Simulation summary

F-terminated m-HfO2(-111) (18.3 F nm⁻²), ligand transfer F* + SiCl2(CH3)2 → Cl* + SiFCl(CH3)2, which hands Cl to a top Hf atom (originally bonded to 5 F and 3 O), 1.31 nm² cell | r²SCAN+rVV10 (remark: the ligand ends on another atom; the starting site has a lower form; the surface is metastable, as it has a lower form) | Cl-Hf distance in the product between the atoms that were meant to bond 4.29 Å